Simulation summary

Compound & Space group & System & Method & Remark & Result \\
\hline
ScInS2 & R-3m & S on In's site, in the growth that favours it most & r²SCAN with HSE06 band edges & further charges may be stable & midgap formation energy 2.71 eV \\
Zn$_3$BeSe$_4$ & P$\bar{4}$3m & Li$_{Be}$ & r²SCAN with HSE06 band edges & further charges may be stable & number of unpaired electrons (q = 0) 1; number of unpaired electrons (q = -1) 0.00 \\
LaRhIn (10$\bar{1}$0) & P$\bar{6}$2m & La termination above Rh & r²SCAN & - & work function 2.77 eV \\
SmCs$_{3}$P$_{2}$S$_{8}$ & P2$_{1}$/c & (1 0 1) facet, terminated by Cs (out of CsS), with a half-occupied layer of S, S, S (out of CsS), CsS, 2 P (out of CsP$_{2}$S), CsS (out of CsP$_{2}$S), Sm, 2 S, Cs (out of CsS), 2 S, a half-occupied layer of S, S, S (out of CsS) and 2 S beneath & r²SCAN+rVV10 & 4f levels left out & occupied surface-state energy relative to the VBM 0.20 eV; isotropic surface stress f (tensile positive) 0.1 N/m \\